First-principles data

Compound & Space group & Case & Functional & Remark & Result \\
\hline
α-Al$_{2}$O$_{3}$ (0001) (hydroxylated, bridging OH: 15.3 nm⁻²) & - & Al atom (in AlBr; bonded to Br, and to 3 O of the surface) of the adsorbed product of the step O-H* + O-AlBr2* → (O)2AlBr* + HBr (earlier: AlBr3 monomer binds at O-H and loses Br as HBr), at a coverage of 0.73/nm² & r2SCAN on r2SCAN+rVV10 geometries & the product may have lower forms & Bader charge of Al (ground state) 2.45 e; Bader charge of Al (with the core hole, counting its charge) 2.80 e; adsorbate's gain of Bader electrons with the core hole (which overstates the charge transfer) 0.38 \\
zinc-blende AlAs & F-43m & Si on Al's site next to a vacancy of As, charge 0 & r2SCAN & the vacancy's electrons may be shared out unevenly & Bader charge of Al (mean over 3 atoms 2.8 Å from the defect's centre) 1.47 e; Bader charge of As (mean over 3 atoms 3.1 Å from the defect's centre) -1.73 e; Bader charge of As (mean over 6 atoms 4.0 Å from the defect's centre) -1.94 e; Bader charge of Al (mean over 3 atoms 4.2 Å from the defect's centre) 1.98 e \\